Simulation summary

We ran r²SCAN on Y7In [Fm-3m] and found that its unscreened plasma energy of free electrons is 2.13 eV, its lowest plasmon is 11.81 eV, its plasmonic quality −ε1/ε2 at 633 nm is 0.73, its sunlight absorbed by an opaque piece is 39 %, its daylight through a 10 nm film is 37 % and its mean interband ε2 from 800 to 2500 nm is 46.